- Si, Ga_Si-V_Si associate, charge 0, spin 1/2, about Cs symmetry, nucleus: Si with 4 Si at 2.36 Å, 5.91 Å from the atom with the most spin, mean of 2 alike: HSE06 N↑ − N↓ in the atom's Voronoi cell 0.015 electrons, l = 0 projected spin population in the atom's PAW sphere 0.001 electrons, site-projected net spin of p character (PAW sphere) 0.006 electrons